* cadmium metatantalate (space group Cc): DFT (r2SCAN) density ρ 8.23 g/cc, cohesive energy 6.50 eV/atom
* ErOs<sub>2</sub>Si<sub>2</sub> (erbium osmium silicide) (space group I4/mmm): DFT (r2SCAN) density ρ 12.20 g/cc, energy above the convex hull of competing phases -107 meV atom⁻¹, density of states at the Fermi energy 0.53 per eV per atom
* RbNaTe (rubidium sodium telluride) (space group P4/nmm): DFT-PBE density ρ 3.41 g/cc, energy above the convex hull of competing phases -35 meV atom⁻¹, cohesive energy 2.43 eV/atom
* Ho<sub>3</sub>SbS<sub>6</sub> (space group R3): r2SCAN+rVV10 density ρ 5.43 g/cc, energy above the convex hull of competing phases 56 meV atom⁻¹
* LiV<sub>2</sub>F<sub>5</sub> (lithium vanadium fluoride) (space group I4<sub>1</sub>/amd): r2SCAN+U density ρ 3.14 g/cc, energy above the convex hull of competing phases 90 meV atom⁻¹
* Cs<sub>2</sub>FeNiH<sub>6</sub> (cesium iron nickel hydride) (space group Fm-3m): r2SCAN+rVV10 density ρ 4.40 g/cc, energy above the convex hull of competing phases 389 meV atom⁻¹, cohesive energy 2.40 eV/atom, density of states at the Fermi energy 0.26 per eV per atom
* chromium antimonate (space group Cmmm): r2SCAN+U+rVV10 density ρ 6.14 g/cc, energy above the convex hull of competing phases 9 meV atom⁻¹
* CsBaFe<sub>4</sub>As<sub>4</sub> (cesium barium iron arsenide) (space group P4/mmm): DFT (r2SCAN) density ρ 5.75 g/cc, energy above the convex hull of competing phases 9 meV atom⁻¹, cohesive energy 3.81 eV/atom, density of states at the Fermi energy 0.58 per eV per atom